Simulation summary

V_O with 2 added F near the a-SiO2/a-InGaZnO4 interface, 0.7 Å into the amorphous InGaZnO4 from interface 2
functional: r2SCAN
remark: one site in one model; a lower structure may be missing; not checked against measurements
binding energy (positive if bound) relative to 2 separate atoms of interstitial F 3.8 Å into the amorphous SiO2 (Fermi level at mid-gap of amorphous InGaZnO4): 3.54 eV
binding energy (positive if bound) relative to 2 separate atoms of interstitial F 3.8 Å into the amorphous SiO2 (Fermi level at the CBM of amorphous InGaZnO4): 3.54 eV